Calculated properties

| formula | symmetry | system | method | remark | (-1/-2) double acceptor level above the valence band [eV] | (-1/-2) double acceptor level below the conduction band [eV] |
|---|---|---|---|---|---|---|
| alpha-quartz SiO2 | P3221 | Se on O's site, net spin 1 μB at charge -1 and 0 μB at charge -2, in a metastable form at charge -1 | hybrid DFT (HSE06) | one charge is never the lowest (negative U) | 5.38 | 2.44 |